Computed values

When the Nb-Co-Ir compound NbCo2Ir [P4/mmm, tetragonal] is calculated with r²SCAN, the volume is 13.0 Å³ per atom.
When the platinum tin fluoride PtSnF6 [C2/m, monoclinic] is calculated with r²SCAN+rVV10 shifted to the HSE06 gap, the onset of direct absorption at 1 per μm is 3.50 eV, the calculated onset above band gap is 0.04 eV, the onset of direct absorption at 10 per μm is 6.88 eV, the direct absorption at 589 nm is 0.00 per μm and the efficiency of an ideal solar cell 0.5 μm thick by direct absorption is 1.1 %.
When the sodium thallium fluoride Na5TlF6 [C2/m, monoclinic] is calculated with r²SCAN, the electron effective mass is 0.81 electron masses.
When the V-Rh-Zn compound V2Rh9Zn [P4/mmm, tetragonal] is calculated with r²SCAN, the absorption of a small sphere in water (400 to 700 nm) is 6.4 μm²/μm³ and the absorption of a small sphere in water (700 to 1350 nm) is 2.0 μm²/μm³.